Computed values

Calculations on Ba3CaTe4 in Cmmm with DFT-HSE06 yield a cell parameter a of 9.744 Å, a lattice parameter b of 13.78 Å, a c-axis length of 4.873 Å, a density ρ of 4.887 g/cm3, an average distance from each atom to its closest neighbor of 3.389 Å and an average bond length from Ba to its 6 closest atoms of 3.484 Å.